Computed values

crystal & system & theory & remark & ΔBE (Hf 4f, same atom, with defect minus without) [eV] \\
\hline
HfO$_2$/SiO$_2$ gate stack on Si(110) & Hf atom (bonded to 6 O at 1.94 to 2.70 Å; 2.3 Å from the defect's centre; 1.4 Å into the amorphous HfO2 from the SiO2/HfO2 interface nearest the channel's upper face) at an O vacancy (charge +2; 0.6 Å into the amorphous SiO2 from the SiO2/HfO2 interface nearest the channel's upper face) in a stack & HSE06 ΔSCF & atoms' shifts narrowly missed their lab check; one small model of the interface; includes a wider rearrangement of the stack; without the defect, a final state kept from drawing electrons into an empty level; a final state kept from drawing electrons into an empty level; the frozen core made Hf's shifts 21% too large in test molecules & 0.69 \\